First-principles data

MgNiBr<sub>4</sub> [C2/m] (carriers: electrons) was studied in HSE (remark: without spin-orbit coupling), where its in-plane averaged m<sub>e</sub>* (HSE06) equals 2.59 mₑ.